{"compound": "interstitial H at the coincidence interface of tetragonal MoSi2(110) with TiN(001)", "system": "interfacial solute density of one atom per 1.06 nm², 6:12 surface cells in coincidence at 1.7°, TiN side strained by 2.7% and -3.8%", "method": "RPBE", "remark": "not checked against measurements; an idealized interface, with no sites tried inside the TiN", "segregation energy from an interstitial site in bulk MoSi2 (negative if bound) (most stable site) [eV]": -1.02}
{"compound": "interstitial H at the coincidence interface of tetragonal MoSi2(110) with Ti(0001)", "system": "one solute atom per 0.71 nm², with Ti strained 2.8% and 2.5% to fit a 4:9 surface-cell match at 0.1° rotation", "method": "RPBE", "remark": "not checked against measurements; an idealized interface, with no sites tried inside the Ti", "segregation energy from an interstitial site in bulk MoSi2 (negative if bound) (most stable site) [eV]": -1.75}
{"compound": "interstitial O at the (211) twin boundary in C11b MoSi2", "system": "one solute atom per 0.85 nm²", "method": "RPBE", "remark": "not checked against measurements", "segregation energy from an interstitial site in bulk MoSi2 (negative if bound) (most stable site) [eV]": -1.89}
{"compound": "interstitial C at the MoSi2(110)/TaN(0001) coincidence interface (tetragonal MoSi2, N-terminated WC-type TaN)", "system": "interfacial solute density of one atom per 0.71 nm², 4:9 surface cells in coincidence at 0.1°, TaN side strained by 2.8% and 2.5%", "method": "r2SCAN", "remark": "not checked against measurements; an idealized interface, with no sites tried inside the TaN", "segregation energy from an interstitial site in bulk MoSi2 (negative if bound) (most stable site) [eV]": -3.78}
{"compound": "interstitial H at the coincidence interface of tetragonal MoSi2(110) with bcc Ta(110)", "system": "one solute atom per 1.06 nm², with Ta strained 1.4% and -3.1% to fit a 3:7 surface-cell match at 24.7° rotation", "method": "RPBE", "remark": "not checked against measurements; an idealized interface, with no sites tried inside the Ta", "segregation energy from an interstitial site in bulk MoSi2 (negative if bound) (most stable site) [eV]": -1.51}